DFT results

Q: What does DD-PBE0 on HSE06 geometries give for a Lu_Hf-In_Hf pair in monoclinic HfO2 in P21/c, monoclinic (charge -1, spin 1/2, about C1 symmetry, nucleus: Hf with 7 O at 2.05 to 2.21 Å, 2.1 Å from the atom with the most spin) (remark: this charge is never the stable one; the isotropic part lacks core polarization)?
A: The Hf-177 isotropic HFCC is -21.3 MHz and the dipolar ¹⁷⁷Hf hyperfine coupling constant T (A∥ = a_iso + 2T) is -0.78 MHz.